compound & system & method & remark & electric quadrupole coupling constant C_Q of the O-17 nucleus [MHz] \\
\hline
amorphous InGaZnO$_{4}$ quenched at 3 K/ps & O atom (bonded to 3 In and 1 Ga; to 2 In and 1 Ga without the defect; 3.62 Å from the defect) at an O vacancy (charge 0; the missing O was bonded to 2 Ga and 1 Zn; nearest metals Zn at 1.4 Å, Ga at 1.6 Å, Ga at 2.6 Å, Ga at 3.2 Å and Zn at 3.5 Å) & LAK on r2SCAN geometries & such values missed their lab check; a learned potential made the glass & 3.47 \\